DFT results

We ran HSE06 on LiGaBO3 (space group P-1) and found that its formation energy from the elements is -2.24 eV per atom.

We ran r²SCAN+D3 on HP$_{2}$O$_{2}$F$_{3}$ (space group P-1) and found that its formation energy from the elements is -2.00 eV per atom.

When europium platinum nitride (Eu$_{2}$PtN$_{2}$) (space group I4/mmm) is calculated with r²SCAN, the net magnetic moment μ is 2.40 μ_B/atom.

We ran r²SCAN on the Co-Pd compound Co$_{5}$Pd (space group P-62m) and found that its maximum magnetic moment on an individual atom is 1.98 Bohr magnetons, its magnetization is 1.60 T, its absolute DOS spin polarization at E$_{F}$ is 70 % and its FM stabilisation energy against the most favourable competing order is 163.1 meV per magnetic atom.

When the Li-Ti-Mo-Al compound LiTi$_{4}$MoAl$_{4}$ (space group P4/m) is calculated with r²SCAN, the formation energy from the elements is -0.25 eV per atom.

When CsPaSe3 (space group P63/mmc) (element: Cs) is calculated with PBEsol, harmonic, the softest optical mode frequency at q = 0 in GGA-PBEsol (negative if unstable) is 7 cm⁻¹, the PBEsol maximum zone-center phonon frequency without the nonanalytic term is 270 cm⁻¹, the PBEsol-calculated frequency of the lowest-lying cell-doubling phonon (negative for an unstable mode) is 11 cm⁻¹, the largest imaginary phonon frequency from PBEsol (shown as negative, 0 if none) is 0 cm⁻¹, the maximum lattice vibrational frequency at the PBEsol level is 270 cm⁻¹ and the average phonon frequency (PBEsol) is 97 cm⁻¹.

We ran r²SCAN on Mg$_{3}$TeS$_{2}$ (space group Cmc2$_{1}$) and found that its mean atomic volume is 25.9 Å³ per atom.

We ran r²SCAN on layered perovskite Rb$_{2}$MgF$_{4}$ and found that its formation energy from the elements is -3.37 eV per atom.

When delafossite CuAlO$_{2}$ (space group R-3m) is calculated with r²SCAN+U, the density ρ is 5.14 g/cc. In experiments on it, the density is 5.104 g/cm³ (rhombohedral, X-ray).

When cesium silver chloride (CsAgCl$_{2}$) (space group Amm2) is calculated with r²SCAN+rVV10, the net magnetic moment μ is 0.00 μ_B/atom.

When Li2MnTe2 (space group P-3m1) is calculated with r²SCAN+rVV10, the net magnetic moment μ is 0.00 μ_B/atom.

When antifluorite Na$_{2}$Te is calculated with GGA-PBE, the formation energy from the elements is -0.94 eV per atom. Measurements on Na2Te (Fm-3m) find a formation enthalpy of -84 kcal/mol (298 K).